amorphous In-Ga-Zn-O (In:Ga:Zn = 2:2:1), O atom (bonded to 1 In, 1 Ga and 1 Zn at 1.83 to 2.13 Å), defect-free, quenched sample 8 / LAK on r²SCAN geometries (remark: such values missed their lab check; a learned potential made the glass) / quadrupole coupling C_Q of ¹⁷O 5.52 MHz
monoclinic HfO2 [P21/c], Te on O's site, on the O site with 4 Hf neighbours at a mean 2.20 Å, net spin 0 μB at charge +4 and 1 μB at charge +3 / HSE06 hybrid DFT (remark: it has rearranged away from the named sites; one charge is never the lowest (negative U); an unsure charge correction; such energies were too low in their lab check) / vertical emission energy if radiative (electron capture at charge +4) 1.37 eV / vertical photoionization energy (electron release from charge +3) 4.38 eV
clean (0001) surface of ruthenium, HfCl4 adsorbed on a full inhibitor layer of pyridine (bound by pyridine → pyridine*; 2.5 per nm²), 1.57 nm² cell / optB88-vdW//r²SCAN+rVV10 (remark: not checked against measurements; the inhibitors move aside, over an unknown barrier) / molecular adsorption energy (negative if bound) -1.11 eV
gas-phase dissociative electron attachment e⁻ + SnHEt → SnH + C2H5⁻ / r²SCAN-D4//ωB97X-D3(BJ) (remark: not checked against measurements) / thermochemical threshold energy at 0 K 2.33 eV
the gas-phase dissociative ionization e⁻ + TaH2Cl2 → TaH2Cl + Cl⁺ + 2 e⁻ / r²SCAN-D4//ωB97X-D3(BJ) (remark: not checked against measurements) / thermochemical threshold energy at 0 K 18.11 eV
an isolated pair of neutral O and Hg atoms, lowest electronic state found / scalar-relativistic r²SCAN / highest occupied orbital energy (0.2 Å apart) -3.84 eV / highest occupied orbital energy (0.25 Å apart) -4.09 eV / highest occupied orbital energy (0.3 Å apart) -6.37 eV / highest occupied orbital energy (0.35 Å apart) -6.87 eV / highest occupied orbital energy (0.4 Å apart) -6.91 eV / highest occupied orbital energy (0.45 Å apart) -7.18 eV
V3CP [Cmcm], r2SCAN structure, axes a < c < b / LAK / mean Fermi velocity 3.23 ×10⁵ m/s
4H-SiC [P63mc], C on Si's site next to interstitial O, 4H polytype, charge 0, C1 symmetry, atom: the defect's C, with 4 C as neighbours / r2SCAN meta-GGA / on-site force constant (stiffest axis, with all other atoms held) 32.0 eV/Å² / on-site force constant (middle axis, with all other atoms held) 22.2 eV/Å² / on-site force constant (softest axis, with all other atoms held) 19.9 eV/Å²